Relaxed structures from a DFT study of Mo(C6H6)2 adsorbed on bare TiN(100)

They can include metastable forms and reference structures, such as a clean host or a free molecule. Learned potentials proposed many of the starting structures, and made any amorphous part.

A slab (C12H12MoN52Ti52), relaxed in r2SCAN+rVV10 with the first 52 atoms held:
129
Lattice="10.77 0 0 0 10.77 0 0 0 27" pbc="T T F"
N 0 0 5
Ti 2.071 0.414 5
N 4.142 0.828 5
Ti 6.213 1.243 5
N 8.285 1.657 5
Ti 10.356 2.071 5
N 1.657 2.485 5
Ti 3.728 2.9 5
N 5.799 3.314 5
Ti 7.87 3.728 5
N 9.941 4.142 5
Ti 1.243 4.557 5
N 3.314 4.971 5
Ti 5.385 5.385 5
N 7.456 5.799 5
Ti 9.527 6.213 5
N 0.828 6.628 5
Ti 2.9 7.042 5
N 4.971 7.456 5
Ti 7.042 7.87 5
N 9.113 8.285 5
Ti 0.414 8.699 5
N 2.485 9.113 5
Ti 4.557 9.527 5
N 6.628 9.941 5
Ti 8.699 10.356 5
Ti 0 0 7.112
N 2.071 0.414 7.112
Ti 4.142 0.828 7.112
N 6.213 1.243 7.112
Ti 8.285 1.657 7.112
N 10.356 2.071 7.112
Ti 1.657 2.485 7.112
N 3.728 2.9 7.112
Ti 5.799 3.314 7.112
N 7.87 3.728 7.112
Ti 9.941 4.142 7.112
N 1.243 4.557 7.112
Ti 3.314 4.971 7.112
N 5.385 5.385 7.112
Ti 7.456 5.799 7.112
N 9.527 6.213 7.112
Ti 0.828 6.628 7.112
N 2.9 7.042 7.112
Ti 4.971 7.456 7.112
N 7.042 7.87 7.112
Ti 9.113 8.285 7.112
N 0.414 8.699 7.112
Ti 2.485 9.113 7.112
N 4.557 9.527 7.112
Ti 6.628 9.941 7.112
N 8.699 10.356 7.112
N 0 0.001 9.239
Ti 2.069 0.41 9.228
N 4.142 0.827 9.24
Ti 6.215 1.241 9.221
N 8.286 1.657 9.24
Ti 10.357 2.069 9.224
N 1.657 2.485 9.241
Ti 3.727 2.898 9.221
N 5.799 3.314 9.239
Ti 7.872 3.729 9.221
N 9.942 4.143 9.241
Ti 1.241 4.559 9.224
N 3.313 4.971 9.24
Ti 5.384 5.386 9.221
N 7.456 5.8 9.24
Ti 9.53 6.217 9.227
N 0.829 6.627 9.239
Ti 2.896 7.044 9.228
N 4.97 7.456 9.241
Ti 7.044 7.872 9.223
N 9.112 8.284 9.238
Ti 0.415 8.699 9.212
N 2.486 9.113 9.238
Ti 4.554 9.526 9.224
N 6.628 9.941 9.241
Ti 8.702 10.354 9.228
Ti 4.143 0.827 11.23
Ti 8.286 1.658 11.231
Ti 1.656 2.485 11.231
Ti 5.799 3.314 11.23
Ti 9.943 4.143 11.231
Ti 3.312 4.97 11.23
Ti 7.455 5.801 11.23
Ti 0.828 6.636 11.24
Ti 4.971 7.457 11.231
Ti 9.121 8.286 11.238
Ti 2.476 9.112 11.24
Ti 6.628 9.94 11.231
Ti 0.001 10.762 11.24
N 0.414 8.699 11.312
N 2.073 0.418 11.377
N 6.214 1.243 11.386
N 10.355 2.073 11.39
N 3.729 2.899 11.386
N 7.87 3.728 11.386
N 1.244 4.555 11.39
N 5.385 5.385 11.386
N 9.526 6.21 11.379
N 2.903 7.039 11.376
N 7.041 7.87 11.391
N 4.558 9.528 11.392
N 8.696 10.358 11.379
H 2.751 7.675 14.248
C 1.764 8.124 14.247
H 0.219 0.434 14.294
H 0.718 6.212 14.289
H 9.203 7.243 14.298
C 0.61 7.292 14.261
C 10.082 7.879 14.271
C 9.941 9.292 14.269
C 1.624 9.536 14.251
H 8.955 9.74 14.287
C 0.326 10.123 14.265
H 2.503 10.172 14.266
Mo 0.484 8.707 16.032
H 0.253 0.424 17.819
H 0.755 6.22 17.811
H 9.247 7.243 17.829
C 0.646 7.298 17.825
H 2.783 7.68 17.773
C 10.125 7.877 17.832
C 1.796 8.125 17.798
C 9.982 9.289 17.828
C 1.652 9.536 17.807
H 8.994 9.733 17.825
C 0.362 10.116 17.829
H 2.53 10.171 17.785
